When the reaction Mo(CO)6 → Mo(CO)5* + CO at a full inhibitor layer of trimethoxy(phenyl)silane (bound by SiPh(OMe)3 + H* → SiC8H11O2* + CH4O; 2.1 per nm²) on amorphous SiO$_{2}$ film surface with an areal OH density of 4.1/nm² (surface cell area 1.45 nm², p = 10 Pa) is calculated with transition-state theory on HSE06-D3(BJ)//r²SCAN+rVV10 (remark: not checked against measurements; from a constrained structure, not a true saddle; one patch of a glass that a learned potential made; the slab has a lower form; with estimated vibrations), the log10 of the rate constant of the reaction from the adsorbed state in s⁻¹ (250 °C) is -7.8.